Computed values

With MS1, we obtain for Ru2Co4PtGeSi4 (I4mm) a density of states within about 0.4 eV of the Fermi level of 0.399 states/eV per atom, a spin polarisation near the Fermi level of 9.21 % and a largest spin moment on one atom of 0.939 μB. Calculations on FeCoMn (Pnma) (+2% uniaxial strain along [010], other dimensions held) with GGA-PBEsol yield a density of states within about 0.4 eV of the Fermi level of 1.289 states/eV per atom, an energy relative to the unstrained cell of 7.619 meV/atom and a uniaxial stress, positive in tension of 11.74 GPa. Calculations on Hf2TaWNi2Si6 (No. 8) with LAK (remark: doubtful: the average over energy may be far from the value at the Fermi level itself, and can even change the other way) yield a density of states within about 0.4 eV of the Fermi level of 0.428 states/eV per atom. Calculations on Ni12AlP3 (No. 123) with r²SCAN+rVV10 yield a density of states within about 0.4 eV of the Fermi level of 0.727 states/eV per atom.